First-principles data

CoAl2 [Cmmm], spin-unpolarized
functional: r2SCAN meta-GGA
formation energy from the elements: -0.22 eV/atom

IrSF [C2/m]
functional: r2SCAN+rVV10
formation energy from the elements: -0.92 eV/atom

PtInSi2 [P21/m]
functional: r2SCAN meta-GGA
formation energy from the elements: -0.36 eV/atom

Ba3Zn2O5 [Ccce]
functional: r2SCAN meta-GGA
formation energy from the elements: -2.35 eV/atom

Tl2CdSnTe4 [I-42m]
functional: r2SCAN+rVV10
formation energy from the elements: -0.39 eV/atom

cobalt distannide [I4/mcm]
functional: r2SCAN meta-GGA
formation energy from the elements: 0.11 eV/atom

WBi3 [P3m1]
functional: r2SCAN+rVV10
formation energy from the elements: 0.05 eV/atom

LaSn3Si3 [P-3]
functional: r2SCAN meta-GGA
formation energy from the elements: -0.28 eV/atom

BiV3O6 [P212121]
functional: r2SCAN+U+rVV10
formation energy from the elements: -2.23 eV/atom

NiSc2Se5 [P-3]
functional: r2SCAN+rVV10
formation energy from the elements: -1.28 eV/atom

Fe2In3VO9 [P63mc]
functional: r2SCAN+U
formation energy from the elements: -1.92 eV/atom

GaZr3N5 [P63/mmc]
functional: r2SCAN meta-GGA
formation energy from the elements: -1.33 eV/atom

RuAl2Ge [Cmcm], spin-unpolarized
functional: r2SCAN meta-GGA
formation energy from the elements: -0.37 eV/atom

Th2Se3 [P42/nmc]
functional: r2SCAN meta-GGA
formation energy from the elements: -1.90 eV/atom
measured: Th2Se3 (Pnma): formation enthalpy = -936 kJ/mol (298 K, static bomb calorimetry)

LiSrCuSnSe4 [I-4]
functional: r2SCAN+rVV10
formation energy from the elements: -1.05 eV/atom

MnFeN [Pmn21]
functional: r2SCAN meta-GGA
formation energy from the elements: -0.27 eV/atom

YMo2N3 [I-4m2]
functional: r2SCAN meta-GGA
formation energy from the elements: -0.82 eV/atom

silicon monoxide [P21]
functional: r2SCAN meta-GGA
formation energy from the elements: -2.18 eV/atom
measured: SiO (amorphous): formation enthalpy = -445.6 kJ/mol (298 K)

Y5C [C2/m]
functional: r2SCAN meta-GGA
formation energy from the elements: -0.18 eV/atom

La2Cu(SeO3)4 [P21/c]
functional: r2SCAN+U
formation energy from the elements: -1.83 eV/atom

ScTiO3 [R-3]
functional: r2SCAN+U
formation energy from the elements: -3.51 eV/atom

beta-B2O3 [Cmc21]
functional: r2SCAN meta-GGA
formation energy from the elements: -2.53 eV/atom
measured: B2O3 (hexagonal, P3121): formation enthalpy = -1272.8 kJ/mol (298 K)

Ag3As2 [R-3m]
functional: r2SCAN+rVV10
formation energy from the elements: 0.24 eV/atom

HfV4O6 [C2]
functional: r2SCAN+U
formation energy from the elements: -2.57 eV/atom